First-principles data

At the HSE06 (relaxed in HSE06) level, an O vacancy in amorphous In-Ga-Zn oxide (In:Ga:Zn = 1:3:6) (154-atom sample no. 2) (remark: a learned potential made the glass; not checked against measurements; the RPA puts such levels lower in energy; corrected for the glass's own relaxation) shows a trap depth below E$_C$ of the (+2/0) level, with the energetically preferred site taken for each charge of -0.16 eV.

According to hybrid DFT (HSE06), O interstitial in 1:4:1 (In:Ga:Zn) amorphous In-Ga-Zn oxide (at a site where it rests at charge 0 as a peroxide ion, with O bonded to Ga at 1.84 Å, Zn at 2.04 Å, and O bonded to In at 2.22 Å, Ga at 2.28 Å) (remark: a learned potential made the glass; not checked against measurements, and a related check on crystals missed; a single hole may be bound too weakly; one site in one model; includes a lasting rearrangement of the glass; a lower form of another sort isn't counted) has a (0/-1) thermodynamic transition level below the conduction band edge of 1.01 eV, a (-1/-2) thermodynamic transition level below the conduction band edge of 2.13 eV, an acceptor ionization energy (0/-1) of 1.75 eV and a (-1/-2) thermodynamic transition level above the valence band edge of 0.63 eV.

According to HISS, interstitial O$_2$ in amorphous In-Ga-O (In:Ga = 1:1) (adjacent to a void, where the charge 0 state is a triplet O$_2$ molecule with no metal bound to either O) (remark: a learned potential made the glass; not checked against measurements, and a related check on crystals missed; one site in one model) has a (0/-1) thermodynamic transition level below the conduction band edge of 0.88 eV.

According to HISS, interstitial H in amorphous In-Ga-Zn oxide (In:Ga:Zn = 10:1:1) (177-atom sample no. 6) (remark: a learned potential made the glass; not checked against measurements) has a thermodynamic transition level (+1/-1) below E$_C$ (most favorable site per charge state, only hydride configurations at q = -1) of -0.90 eV and a trap depth below E$_C$ of the (+1/-1) level, with the energetically preferred site taken for each charge of -0.90 eV.

At the DFT (r2SCAN) level, O interstitial in amorphous In-Zn-O (In:Zn = 1:3) (at a site where it rests at charge 0 as a peroxide ion, with O bonded to Zn at 2.08 Å, In at 2.27 Å, and O bonded to Zn at 2.02 Å, Zn at 2.02 Å, Zn at 2.05 Å) (remark: a learned potential made the glass; not checked against measurements, and a related check on crystals missed; a single hole may be bound too weakly; one site in one model; includes a lasting rearrangement of the glass) shows a (0/-1) thermodynamic transition level below the conduction band edge of 0.15 eV, a (-1/-2) thermodynamic transition level below the conduction band edge of 0.73 eV, an acceptor ionization energy (0/-1) of 0.69 eV and a (-1/-2) thermodynamic transition level above the valence band edge of 0.10 eV.

At the HISS level, H interstitial in amorphous Ga-Zn-O (Ga:Zn = 1:1) (averaged over sites) (remark: a learned potential made the glass; not checked against measurements) shows an E$_{CBM}$ − ε(+1/-1) (hydride only for q = -1) of 0.00 eV.

According to DFT (r2SCAN), one N atom replacing one O atom in a-InGaZnO$_4$ (original O-site coordination: Ga, Zn and In at 1.84, 1.96 and 2.19 Å, respectively) (remark: a learned potential made the glass; not checked against measurements, and a related check on crystals missed; a single hole may be bound too weakly; one site in one model; includes a lasting rearrangement of the glass) has a donor ionization energy (+1/0) of 1.06 eV, a (0/-1) thermodynamic transition level below the conduction band edge of 0.13 eV, a (+1/0) thermodynamic transition level above the valence band edge of 0.38 eV and an acceptor ionization energy (0/-1) of 1.31 eV.

According to hybrid DFT (HSE06), F on O's site in amorphous In-Ga oxide (In:Ga = 2:1) (at an O site originally bonded to Ga at 1.85 Å, Ga at 1.87 Å, In at 2.30 Å) (remark: a learned potential made the glass; not checked against measurements; one site in one model; may include the glass's own relaxation) has a (+1/-1) thermodynamic transition level below the conduction band edge of -1.27 eV.

According to DD-PBE0, O interstitial in 3:1:1 (In:Ga:Zn) amorphous In-Ga-Zn oxide (site with a peroxide local minimum at q = 0, O–cation distances 2.19 Å (In) and 2.25 Å (In) at one end, 2.05 Å (Zn) and 2.23 Å (In) at the other) (remark: a learned potential made the glass; not checked against measurements, and a related check on crystals missed; a single hole may be bound too weakly; one site in one model; includes a lasting rearrangement of the glass) has a (-1/-2) thermodynamic transition level below the conduction band edge of 1.37 eV and a (-1/-2) thermodynamic transition level above the valence band edge of 1.60 eV.

At the HSE06 (relaxed in HSE06) level, missing oxygen atom in amorphous In-Ga-Zn oxide with In, Ga and Zn in the atomic ratio 3:1:2 (168-atom cell, configuration 5) (remark: a learned potential made the glass; not checked against measurements; the RPA puts such levels lower in energy) shows a trap depth below E$_C$ of the (+2/0) level, with the energetically preferred site taken for each charge of -0.24 eV.

At the DFT (r2SCAN) level, O interstitial in 4:1:1 (In:Ga:Zn) amorphous In-Ga-Zn oxide (at a site where it rests at charge 0 as a peroxide ion, with O bonded to In at 2.12 Å, Ga at 2.18 Å, and O bonded to Zn at 1.97 Å, In at 2.12 Å) (remark: a learned potential made the glass; not checked against measurements, and a related check on crystals missed; the RPA puts such levels lower in energy; one site in one model; includes a lasting rearrangement of the glass) shows a (0/-2) thermodynamic transition level below the conduction band edge of 0.95 eV.

At the hybrid DFT (HSE06) level, substitutional F at the O site in a-InGaZnO with In:Ga:Zn = 1:2:1 (O site, originally CN = 3 with r(O–Ga) = 1.82, 1.90 Å and r(O–In) = 2.20 Å) (remark: a learned potential made the glass; not checked against measurements; one site in one model; the ion has left its site, so it's more like an interstitial near a neutral vacancy) shows a (+1/-1) thermodynamic transition level below the conduction band edge of -0.67 eV.

According to HSE06 (relaxed in HSE06), missing oxygen atom in amorphous In-Ga-Zn oxide with In, Ga and Zn in the atomic ratio 2:1:1 (171-atom cell, configuration 3) (remark: a learned potential made the glass; not checked against measurements; the RPA puts such levels lower in energy) has a trap depth below E$_C$ of the (+2/0) level, with the energetically preferred site taken for each charge of -0.27 eV.

According to hybrid DFT (HSE06), V_OH defect (one H inside an O vacancy) in a-In-Ga-Zn-O with In:Ga:Zn = 4:2:3 (mean over 3 sites with 1 In + 1 Ga + 1 Zn around the site) (remark: a learned potential made the glass; not checked against measurements; the RPA puts such levels lower in energy; leaves out sites that trap nothing; some of its traps are shallow in r2SCAN, and may ionise in a larger cell) has a (+1/-1) thermodynamic transition level below the conduction band edge of -0.72 eV and an E$_{CBM}$ − ε(+1/-1), with any energy-lowering hop made in each charge state of -0.83 eV.

According to hybrid DFT (HSE06), interstitial O$_2$ in amorphous In-Zn-O (In:Zn = 1:2) (void-edge site that at charge 0 holds triplet O$_2$ bound end-on to In, O–In = 2.62 Å, distal O not bonded to a metal) (remark: a learned potential made the glass; not checked against measurements, and a related check on crystals missed; one site in one model) has a (0/-2) thermodynamic transition level below the conduction band edge of 0.51 eV, a (0/-1) thermodynamic transition level below the conduction band edge of 0.66 eV and a (-1/-2) thermodynamic transition level below the conduction band edge of 0.37 eV.

At the DD-PBE0 level, F-doped amorphous Ga-Zn-O (one F_O, Ga:Zn = 1:5) (site: O, original coordination: 4 Zn (1.96, 2.00, 2.02, 2.03 Å)) (remark: a learned potential made the glass; not checked against measurements; one site in one model; the ion has left its site, so it's more like an interstitial near a neutral vacancy) shows a (+1/-1) thermodynamic transition level below the conduction band edge of -0.11 eV.